DFT results

[DFT (PBEsol)] rhombohedral Cs₂SnHgBr₆ (R3̄, #148): cell volume per atom = 36 Å³/atom
[DFT-LDA] KMg3ZnPAs2 (Pmm2): formation energy from the elements = -0.6 eV atom⁻¹
[DFT (PBEsol)] tetragonal Na₃H₂At (I4/mmm, #139): formation energy from the elements = -0.5 eV atom⁻¹
[DFT (r2SCAN)] rhombohedral AgCuF₆ (R3̄, #148) (remark: doubtful): cell volume per atom = 12 Å³/atom
[HSE06+D3(BJ)] Hf2TiTe6 (P-3m1): frequency of the lowest Γ-point optical mode (negative values denote imaginary frequencies) = 27.18 1/cm
[DFT (r2SCAN)] cubic Na₂OsZnC₆N₆ (Fm3̄m, #225): effective mass of electrons = 0.72 m_e
[DFT (PBEsol)] tetragonal MgRh₂B₂ (I4/mmm, #139): elastic constant C33 = 273.5 GPa, elastic constant C44 = 84.99 GPa, Drude plasma energy ħω_p averaged over directions = 3.501 eV, bare in-plane plasma frequency ωp,ab = 3.728 eV, Drude plasma energy ħω_p along the c axis = 2.997 eV, ρ × λ (directional average) = 26.12 10⁻¹⁶ Ω m²
[HSEsol] trigonal Mg₂CdZn₃O₆ (P3m1, #156): calculated bandgap energy = 2.9 eV